DFT results

transition-state theory on HSE06-D3(BJ)//r2SCAN+rVV10 with a ωB97M-V cluster correction gives the reaction Cl* + H* → HCl(g) (recombinative desorption) at the two atoms of one dimer (Si-Cl and Si-H) on otherwise Cl-terminated Si(001)-(2×1) (2.36 nm² cell) (remark: r2SCAN+rVV10 missed its lab check on barriers; the products lie above the transition state; the saddle may be that of another motion) a log10 of the rate constant in s⁻¹ at 400 °C of -5.2, a log10 of the rate constant in s⁻¹ at 600 °C of -0.8, a log10 of the rate constant in s⁻¹ at 800 °C of 2.0 and a log10 of the rate constant in s⁻¹ at 1000 °C of 3.9.
transition-state theory on rev-vdW-DF2//r2SCAN+rVV10 gives the reaction O-H* + (O)2GaMe* → (O)3Ga* + CH4 (later ligand exchange; following O-H* + GaMe3 → O-GaMe2* + CH4 and then O-H* + O-GaMe2* → (O)2GaMe* + CH4; the grafted Ga is bonded to two O of the surface) on amorphous SiO2 surface bearing 4.1 OH groups per nm² (1.45 nm² cell) (remark: r2SCAN+rVV10 missed its lab check on barriers; may be largely strain; one patch of a glass that a learned potential made) a log10 of the rate constant in s⁻¹ at 100 °C of -16.7, a log10 of the rate constant in s⁻¹ at 200 °C of -10.6, a log10 of the rate constant in s⁻¹ at 300 °C of -6.6 and a log10 of the rate constant in s⁻¹ at 400 °C of -3.8.